Simulation summary

orthorhombic ScAgHfSe4 (Imma) by PBEsol → energy of formation -1.19 eV/atom
rhombohedral ScFe6Ge4 (R-3m), 120° magnetic order by LDA → net moment 0.00 μB/atom
trigonal LaYCN2O2 (P3m1) by HSE06 → theoretical band gap 5.17 eV
orthorhombic Lu3HfN4 (Cmmm) by LAK → density of states within about 0.2 eV of the Fermi level 0.124 states/eV per atom
C3Cl3N3 (C2/c) by r2SCAN+D3(BJ) → theoretical smallest direct gap 4.172 eV
FePt3Cd2 (P4/mmm) by PBEsol → bulk modulus 182 GPa
monoclinic CsTaAs2O8 (C2/m) by PBEsol → theoretical smallest direct gap 3.023 eV
monoclinic BaSrCuAsO (Cm) by r2SCAN+D4 → mean electron mass 0.89 m_e
Cu2CdO4 (I41/a), +3% biaxial strain in the (001) plane by MACE-MPA-0 (machine-learned potential) → volume 11.7 Å³/atom
trigonal Mg3Zn3S2Se4 (P3m1), at p = 1 GPa by HSE06 → theoretical band gap 2.92 eV
tetragonal CHN (I4mm), at 2 GPa by LDA (remark: without LO-TO splitting) → top optical phonon 2831 cm-1
monoclinic WPtTe4 (P2/m) by r2SCAN+rVV10 (remark: doubtful: the average over energy may be far from the value at the Fermi level itself, and can even change the other way) → density of states within about 0.2 eV of the Fermi level 0.560 states/eV per atom
orthorhombic Cu3AsS2Se2 (Fmm2), biaxially strained by +2.4% in the (100) plane by HSE06 → theoretical band gap 0.00 eV
CsKI2O6 (Pm), +0.75% biaxial strain in the (001) plane by vdW-DF-cx → theoretical band gap 3.00 eV
trigonal Mg3Pd4Pb2 (P-3m1) by PBEsol → lowest optical phonon at the zone centre (negative if imaginary) 37.19 cm⁻¹
tetragonal CrPd8 (I4/mmm), ferromagnetic (110) sheets with alternating magnetization by HSE06 (remark: doubtful: it includes the strain energy of another functional's geometry) → energy relative to the ferromagnetic start -21.29 meV per Cr atom
orthorhombic RhB2 (Pmmn) by SevenNet-l3i5 (machine-learned potential) → volume 9.2 Å³/atom
trigonal carborundum (P3m1), +2% axial strain in the [1-100] direction by GFN1-xTB (tight binding) → theoretical smallest direct gap 2.880 eV; vs expt.: unstrained SiC (3C, F-43m): smallest direct gap = 6.0 eV (298 K)
rhombohedral CdHgSSe (R3m) by Stillinger-Weber (force field) → lowest optical phonon at the zone centre (negative if imaginary) 41.28 cm⁻¹
AgIn6Bi (P4/mmm) by HSE06 → density of states within about 0.2 eV of the Fermi level 0.309 states/eV per atom
monoclinic Fe3Co2Ni7 (C2), biaxially strained by +2% in the (001) plane by PBEsol+SOC → net moment 1.32 μB/atom
tetragonal Ru5InAl4 (P4/mmm), keeping the Fe5InAl4 lattice by r2SCAN → density of states within about 0.2 eV of the Fermi level 0.712 states/eV per atom
tetragonal Cs2NaFeClF5 (I4mm) by PBEsol → energy of formation -2.38 eV/atom
monoclinic Ti2Ta2Nb2C3 (C2/m), +1.5% strain along [100], no Poisson relaxation by r2SCAN → density of states within about 0.2 eV of the Fermi level 0.526 states/eV per atom, energy relative to the unstrained cell 3.099 meV/atom, uniaxial stress, positive in tension 4.952 GPa